Ge3Si (P-4m2)
functional: DFT-HSE06
calculated band gap: 0.97 eV

Mg₆In₂N (P4/mmm, #123)
functional: r2SCAN+rVV10
remark: doubtful: the average over energy may be far from the value at the Fermi level itself, and can even change the other way
density of states within about 0.2 eV of the Fermi level: 0.290 states/eV per atom

In2Al2P3Sb (R3m), +2% biaxial strain in the (11-20) plane
functional: DFT-r2SCAN
remark: without LO-TO splitting
highest zone-center phonon: 420 cm⁻¹

InAl2As2Sb (Pm), on the lattice of GaAl2As2Sb
functional: B1WC
calculated smallest direct gap: 1.164 eV